Relaxed structures from a DFT study of Me-amd adsorbed on Al/Cu-terminated η2-CuAl(001) (axes b < c < a)

They can include metastable forms and reference structures, such as a clean host or a free molecule. Learned potentials proposed many of the starting structures, and made any amorphous part.

A slab (Al60C4Cu55H9N2), relaxed in rev-vdW-DF2 with the first 80 atoms held:
130
Lattice="11.861 0 0 -5.7262 10.3872 0 0 0 30" pbc="T T F"
Al 3.222 1.439 6
Cu 5.719 1.651 6.026
Al -0.295 3.516 6
Cu 2.202 3.728 6.026
Al 8.048 5.594 6
Cu -1.315 5.806 6.026
Al 4.531 7.671 6
Cu 7.028 7.883 6.026
Al 1.013 9.749 6
Cu 3.511 9.961 6.026
Al 8.217 1.863 6.053
Al 4.699 3.94 6.053
Al 1.182 6.018 6.053
Al -2.335 8.095 6.053
Al 6.008 10.173 6.053
Cu 1.074 1.818 7.314
Cu 9.417 3.895 7.314
Cu 5.9 5.973 7.314
Cu 2.382 8.05 7.314
Cu -1.135 10.128 7.314
Cu 10.333 1.429 7.399
Cu 6.815 3.507 7.399
Cu 3.298 5.584 7.399
Cu -0.219 7.662 7.399
Cu -3.737 9.739 7.399
Al 5.745 1.694 8.638
Al 2.228 3.772 8.638
Al -1.29 5.849 8.638
Al 7.054 7.926 8.638
Al 3.536 10.004 8.638
Al 2.954 0.985 8.86
Al -0.563 3.063 8.86
Al 7.78 5.14 8.86
Al 4.263 7.217 8.86
Al 0.745 9.295 8.86
Al 0.163 0.276 9.083
Al 8.507 2.353 9.083
Al 4.989 4.431 9.083
Al 1.472 6.508 9.083
Al -2.046 8.586 9.083
Cu 7.436 0.541 10.321
Cu 3.919 2.618 10.321
Cu 0.401 4.696 10.321
Cu -3.116 6.773 10.321
Cu 5.227 8.851 10.321
Cu 4.834 0.152 10.406
Cu 1.317 2.229 10.406
Cu -2.201 4.307 10.406
Cu 6.143 6.384 10.406
Cu 2.625 8.462 10.406
Al 9.552 0.107 11.668
Cu 0.189 0.319 11.694
Al 2.686 0.531 11.72
Al 6.035 2.185 11.668
Cu 8.532 2.397 11.694
Al -0.832 2.608 11.72
Al 2.517 4.262 11.668
Cu 5.015 4.474 11.694
Al 7.512 4.686 11.72
Al -1 6.34 11.668
Cu 1.497 6.551 11.694
Al 3.995 6.763 11.72
Al -4.518 8.417 11.668
Cu -2.02 8.629 11.694
Al 0.477 8.841 11.72
Cu 7.404 0.486 12.982
Cu 3.886 2.564 12.982
Cu 0.369 4.641 12.982
Cu -3.148 6.718 12.982
Cu 5.195 8.796 12.982
Cu 4.802 0.097 13.067
Cu 1.284 2.175 13.067
Cu -2.233 4.252 13.067
Cu 6.111 6.33 13.067
Cu 2.593 8.407 13.067
Al 0.214 0.362 14.305
Al 8.557 2.44 14.305
Al 5.04 4.517 14.305
Al 1.523 6.595 14.305
Al -1.995 8.672 14.305
Al 5.784 1.763 14.532
Al 2.267 3.84 14.528
Al 7.088 8.007 14.526
Al 3.573 10.074 14.533
Al -1.252 5.879 14.565
Al 2.981 1.024 14.743
Al -0.514 3.088 14.735
Al 7.78 5.191 14.738
Al 0.774 9.349 14.744
Al 4.289 7.27 14.758
Cu -0.321 7.548 16.035
Cu 10.239 1.305 16.075
Cu 6.741 3.366 16.074
Cu 3.22 5.442 16.068
Cu -2.865 7.174 16.085
Cu -3.782 9.577 16.091
Cu 7.689 0.988 16.188
Cu 4.181 3.04 16.18
Cu 0.64 5.157 16.19
Cu 5.488 9.294 16.183
Al 0.585 1.005 17.084
Al 8.963 3.146 17.114
Al 5.424 5.15 17.11
Al 1.881 7.22 17.105
Cu 3.043 1.094 17.238
Cu -0.478 3.267 17.225
Cu 7.885 5.315 17.242
Cu 0.824 9.426 17.241
Al 5.462 1.204 17.259
Al 1.998 3.38 17.286
Cu 4.358 7.373 17.263
Al 6.853 7.549 17.302
Al 3.296 9.615 17.299
Al -1.465 5.686 17.546
Al -1.711 9.045 17.483
N -1.968 8.489 19.331
N -1.148 6.278 19.371
H -3.165 10.203 19.469
H -0.467 4.304 19.579
C -1.487 7.42 19.988
C -2.58 9.555 20.14
C -0.587 5.203 20.203
H 0.414 5.459 20.591
H -1.831 10.198 20.635
H -3.272 9.153 20.896
H -1.244 4.939 21.046
C -1.32 7.496 21.489
H -0.379 7.024 21.795
H -1.314 8.526 21.85
H -2.134 6.957 22.001

A slab (Al60C4Cu55H9N2), relaxed in rev-vdW-DF2 with the first 80 atoms held:
130
Lattice="11.861 0 0 -5.7262 10.3872 0 0 0 30" pbc="T T F"
Al 3.222 1.439 6
Cu 5.719 1.651 6.026
Al -0.295 3.516 6
Cu 2.202 3.728 6.026
Al 8.048 5.594 6
Cu -1.315 5.806 6.026
Al 4.531 7.671 6
Cu 7.028 7.883 6.026
Al 1.013 9.749 6
Cu 3.511 9.961 6.026
Al 8.217 1.863 6.053
Al 4.699 3.94 6.053
Al 1.182 6.018 6.053
Al -2.335 8.095 6.053
Al 6.008 10.173 6.053
Cu 1.074 1.818 7.314
Cu 9.417 3.895 7.314
Cu 5.9 5.973 7.314
Cu 2.382 8.05 7.314
Cu -1.135 10.128 7.314
Cu 10.333 1.429 7.399
Cu 6.815 3.507 7.399
Cu 3.298 5.584 7.399
Cu -0.219 7.662 7.399
Cu -3.737 9.739 7.399
Al 5.745 1.694 8.638
Al 2.228 3.772 8.638
Al -1.29 5.849 8.638
Al 7.054 7.926 8.638
Al 3.536 10.004 8.638
Al 2.954 0.985 8.86
Al -0.563 3.063 8.86
Al 7.78 5.14 8.86
Al 4.263 7.217 8.86
Al 0.745 9.295 8.86
Al 0.163 0.276 9.083
Al 8.507 2.353 9.083
Al 4.989 4.431 9.083
Al 1.472 6.508 9.083
Al -2.046 8.586 9.083
Cu 7.436 0.541 10.321
Cu 3.919 2.618 10.321
Cu 0.401 4.696 10.321
Cu -3.116 6.773 10.321
Cu 5.227 8.851 10.321
Cu 4.834 0.152 10.406
Cu 1.317 2.229 10.406
Cu -2.201 4.307 10.406
Cu 6.143 6.384 10.406
Cu 2.625 8.462 10.406
Al 9.552 0.107 11.668
Cu 0.189 0.319 11.694
Al 2.686 0.531 11.72
Al 6.035 2.185 11.668
Cu 8.532 2.397 11.694
Al -0.832 2.608 11.72
Al 2.517 4.262 11.668
Cu 5.015 4.474 11.694
Al 7.512 4.686 11.72
Al -1 6.34 11.668
Cu 1.497 6.551 11.694
Al 3.995 6.763 11.72
Al -4.518 8.417 11.668
Cu -2.02 8.629 11.694
Al 0.477 8.841 11.72
Cu 7.404 0.486 12.982
Cu 3.886 2.564 12.982
Cu 0.369 4.641 12.982
Cu -3.148 6.718 12.982
Cu 5.195 8.796 12.982
Cu 4.802 0.097 13.067
Cu 1.284 2.175 13.067
Cu -2.233 4.252 13.067
Cu 6.111 6.33 13.067
Cu 2.593 8.407 13.067
Al 0.214 0.362 14.305
Al 8.557 2.44 14.305
Al 5.04 4.517 14.305
Al 1.523 6.595 14.305
Al -1.995 8.672 14.305
Al 2.269 3.84 14.526
Al -1.248 5.917 14.531
Al 7.097 7.994 14.532
Al 3.59 10.073 14.525
Al 5.754 1.742 14.564
Al 2.953 1.042 14.738
Al -0.543 3.103 14.74
Al 7.813 5.192 14.748
Al 0.789 9.319 14.736
Al 4.296 7.266 14.759
Cu 6.766 3.361 16.037
Cu 7.665 0.954 16.084
Cu 10.213 1.311 16.09
Cu 3.212 5.446 16.068
Cu -0.307 7.527 16.074
Cu -3.8 9.597 16.075
Cu 4.207 3.049 16.187
Cu 0.643 5.13 16.179
Cu -2.848 7.208 16.187
Cu 5.491 9.291 16.182
Al 0.596 0.995 17.087
Al 5.415 5.129 17.107
Al 1.892 7.233 17.11
Al -1.572 9.367 17.117
Cu 3.092 1.158 17.231
Cu -0.51 3.193 17.232
Cu 7.859 5.267 17.248
Cu 0.85 9.468 17.236
Al 1.992 3.379 17.28
Al -1.583 5.364 17.257
Cu 4.354 7.374 17.263
Al 6.83 7.525 17.297
Al 3.303 9.642 17.297
Al 5.684 1.461 17.54
Al 8.746 2.865 17.494
N 8.42 2.305 19.335
N 6.084 1.986 19.367
H 4.008 2.211 19.544
H -1.365 2.58 19.479
C 7.27 2.081 19.99
C 9.655 2.296 20.131
C 4.873 2.039 20.203
H 9.884 1.294 20.532
H 4.685 1.094 20.741
H 4.91 2.869 20.925
H 9.625 3.019 20.962
C 7.329 1.924 21.493
H 8.158 1.263 21.773
H 6.409 1.503 21.902
H 7.511 2.895 21.982

A slab (Al60C4Cu55H9N2), relaxed in rev-vdW-DF2 with the first 80 atoms held:
130
Lattice="11.861 0 0 -5.7262 10.3872 0 0 0 30" pbc="T T F"
Al 3.222 1.439 6
Cu 5.719 1.651 6.026
Al -0.295 3.516 6
Cu 2.202 3.728 6.026
Al 8.048 5.594 6
Cu -1.315 5.806 6.026
Al 4.531 7.671 6
Cu 7.028 7.883 6.026
Al 1.013 9.749 6
Cu 3.511 9.961 6.026
Al 8.217 1.863 6.053
Al 4.699 3.94 6.053
Al 1.182 6.018 6.053
Al -2.335 8.095 6.053
Al 6.008 10.173 6.053
Cu 1.074 1.818 7.314
Cu 9.417 3.895 7.314
Cu 5.9 5.973 7.314
Cu 2.382 8.05 7.314
Cu -1.135 10.128 7.314
Cu 10.333 1.429 7.399
Cu 6.815 3.507 7.399
Cu 3.298 5.584 7.399
Cu -0.219 7.662 7.399
Cu -3.737 9.739 7.399
Al 5.745 1.694 8.638
Al 2.228 3.772 8.638
Al -1.29 5.849 8.638
Al 7.054 7.926 8.638
Al 3.536 10.004 8.638
Al 2.954 0.985 8.86
Al -0.563 3.063 8.86
Al 7.78 5.14 8.86
Al 4.263 7.217 8.86
Al 0.745 9.295 8.86
Al 0.163 0.276 9.083
Al 8.507 2.353 9.083
Al 4.989 4.431 9.083
Al 1.472 6.508 9.083
Al -2.046 8.586 9.083
Cu 7.436 0.541 10.321
Cu 3.919 2.618 10.321
Cu 0.401 4.696 10.321
Cu -3.116 6.773 10.321
Cu 5.227 8.851 10.321
Cu 4.834 0.152 10.406
Cu 1.317 2.229 10.406
Cu -2.201 4.307 10.406
Cu 6.143 6.384 10.406
Cu 2.625 8.462 10.406
Al 9.552 0.107 11.668
Cu 0.189 0.319 11.694
Al 2.686 0.531 11.72
Al 6.035 2.185 11.668
Cu 8.532 2.397 11.694
Al -0.832 2.608 11.72
Al 2.517 4.262 11.668
Cu 5.015 4.474 11.694
Al 7.512 4.686 11.72
Al -1 6.34 11.668
Cu 1.497 6.551 11.694
Al 3.995 6.763 11.72
Al -4.518 8.417 11.668
Cu -2.02 8.629 11.694
Al 0.477 8.841 11.72
Cu 7.404 0.486 12.982
Cu 3.886 2.564 12.982
Cu 0.369 4.641 12.982
Cu -3.148 6.718 12.982
Cu 5.195 8.796 12.982
Cu 4.802 0.097 13.067
Cu 1.284 2.175 13.067
Cu -2.233 4.252 13.067
Cu 6.111 6.33 13.067
Cu 2.593 8.407 13.067
Al 0.214 0.362 14.305
Al 8.557 2.44 14.305
Al 5.04 4.517 14.305
Al 1.523 6.595 14.305
Al -1.995 8.672 14.305
Al 5.782 1.776 14.536
Al 2.281 3.842 14.537
Al -1.274 5.917 14.541
Al 3.589 10.051 14.541
Al 7.084 7.979 14.564
Al 7.807 5.146 14.684
Al 4.255 7.242 14.68
Al 2.985 1.038 14.771
Al -0.526 3.117 14.757
Al 0.775 9.354 14.757
Cu 10.255 1.302 16.054
Cu 6.699 3.389 16.101
Cu 3.251 5.426 16.099
Cu -0.293 7.531 16.053
Cu -3.822 9.594 16.105
Cu 7.701 0.975 16.154
Cu 4.202 3.099 16.242
Cu 0.654 5.136 16.154
Cu -2.866 7.253 16.207
Cu 5.526 9.303 16.207
Al 0.59 1.016 17.111
Al 8.928 3.076 17.096
Cu 7.907 5.288 17.111
Al 1.901 7.226 17.096
Cu 4.33 7.401 17.105
Al -1.602 9.317 17.108
Cu 3.056 1.156 17.273
Al 5.536 1.312 17.304
Cu -0.475 3.234 17.27
Al 1.996 3.405 17.308
Al -1.518 5.487 17.312
Cu 0.854 9.454 17.27
Al 3.33 9.63 17.312
Al 5.42 5.163 17.447
Al 6.797 7.494 17.473
N 5.506 5.325 19.393
N 6.706 7.355 19.407
H 4.587 3.446 19.496
H -3.967 9.075 19.478
C 6.082 6.352 20.05
C 4.885 4.255 20.178
C -4.499 8.415 20.178
H 3.972 4.593 20.7
H 6.64 9.043 20.729
H 5.574 3.824 20.923
H -3.754 8.02 20.888
C 6.027 6.352 21.557
H 5.034 6.046 21.91
H 6.753 5.63 21.965
H 6.253 7.333 21.981
